compound  space group  case  functional  IP [eV]
BiNbO4(110)  Cmc21, orthorhombic  t_film = 11.3 Å  HLE17  8.0